DFT results

According to a mean-field microkinetic model on optB88-vdW//rev-vdW-DF2 (worse than guessing on published processes), Mo growth on the Mo(110) surface by thermal ALD with Mo(acac)3/HI/H2 cycles (doses: 10 Pa for 2 s then 100 Pa for 10 s then 100 Pa for 10 s, with 5 s purges, acac: acetylacetonate) (remark: this model missed its lab check; the precursor already loosens a ligand as it lands; the model has no sink for the precursor's carbon, so any that stays limits growth; no growth of Mo, with solid MoC favoured; that may be false, as this functional puts deposition too far uphill) has a net GPC (Mo, 200 °C) of 0.00 atoms/nm².